First-principles data

At the DD-RSH-CAM level, α-B2O3 (P3121) shows a calculated Eg of 11.3 eV. Measurements on B2O3 (P3121) find a band gap of 9.0 eV (α, hexagonal). At the r²SCAN+rVV10 level, SrSn4Te5 (I4) shows a shear modulus G of 23 GPa and an E of 57 GPa. According to hybrid DFT (HSE06), orthorhombic GeS has a calculated Eg of 0.5 eV. When GeS (Pnma) is measured, the band gap is 1.6 eV. According to DFT (r2SCAN), AlSnF5 (P21) has a D_calc of 4.27 g/cm^3, a decomposition energy ΔEd (compound minus competing phases) of 15 meV/atom and a cohesive energy of 4.83 eV per atom.